Relaxed structures from a DFT study of the aqueous cleavage of the Si-Si bond of Si(OH)3-SiH3 (a cluster model of silicon) by water (helped by H3PO4); 3 further explicit waters

They can include metastable forms and fragments. Learned potentials proposed many of the starting structures.

An intermediate (17 H, 11 O, 1 P and 2 Si atoms, singlet), relaxed in B3LYP-D4 in a continuum of water:
31
pbc="F F F"
O -1.405 0.633 2.024
Si 0.17 0.053 2.187
O 0.714 -0.936 0.921
O 1.249 0.938 3.109
Si -0.279 -1.718 3.774
O 2.774 0.227 -2.113
O -2.297 0.544 -2.112
P -0.809 0.084 -2.18
O -0.659 -0.335 -3.672
O -0.649 -1.237 -1.331
O 0.165 1.123 -1.707
O -2.873 1.777 0.043
O 1.719 -1.109 -4.24
O 0.607 1.474 0.855
H -2.064 0.193 2.583
H 0.894 -1.854 1.178
H 1.348 0.634 4.023
H 0.119 -1.371 5.172
H 0.451 -2.979 3.439
H -1.727 -2.085 3.834
H 1.896 0.605 -1.875
H 3 -0.359 -1.375
H -2.545 1.052 -1.247
H 0.281 -0.656 -3.946
H -0.127 -1.122 -0.479
H -2.296 1.407 0.76
H -2.632 2.714 -0.024
H 2.226 -0.665 -3.51
H 2.061 -0.729 -5.064
H 0.394 1.339 -0.118
H 0.293 2.36 1.093

The reactants' complex (17 H, 11 O, 1 P and 2 Si atoms, singlet), relaxed in B3LYP-D4 in a continuum of water:
31
pbc="F F F"
O -1.042 1.814 1.411
Si 0.156 0.78 1.93
O -0.431 -0.687 2.334
O 1.101 0.71 0.579
Si 1.32 1.629 3.775
O -0.291 -2.674 -1.29
O 0.679 1.88 -1.723
P 0.51 0.813 -2.87
O -0.667 -0.142 -2.422
O 1.778 -0.119 -2.89
O 0.319 1.469 -4.18
O -2.422 0.69 -0.722
O 2.032 -1.474 -0.622
O -2.122 -1.806 0.608
H -1.659 2.169 2.071
H -1.067 -1.147 1.708
H 1.499 -0.151 0.277
H 2.386 0.676 4.184
H 0.4 1.836 4.925
H 1.95 2.93 3.428
H -1.531 -2.252 -0.041
H -0.367 -3.462 -1.851
H 0.825 1.491 -0.803
H -1.368 0.245 -1.792
H 1.953 -0.639 -2.047
H -3.168 1.209 -1.061
H -2.007 1.227 -0.007
H 2.824 -1.987 -0.399
H 1.291 -2.116 -0.761
H -2.432 -1.009 0.13
H -0.449 -1.905 -1.879
